Simulation summary

Task: estimate the PBEsol on rescaled r2SCAN geometries result for (100) cleavage with Sn replacing Mo atoms at the fracture plane in Mo (Im-3m, No. 229) (Γ_Sn = 2.52 nm⁻² (1 per 4 primitive 2D cells), cell charge q = 0, cleaved between atomic planes spaced by 1.58 Å) (remark: not checked against measurements; may be of another magnetic state).
Answer: rigid ΔW<sub>sep</sub> per Sn atom (doped minus pure crystal) -2.71 eV, rigid-block cohesive strength estimated at the separation of maximum traction in r2SCAN 37.0 GPa and relative change in peak traction compared with the pure crystal, estimated at the r2SCAN peak opening -12.4 %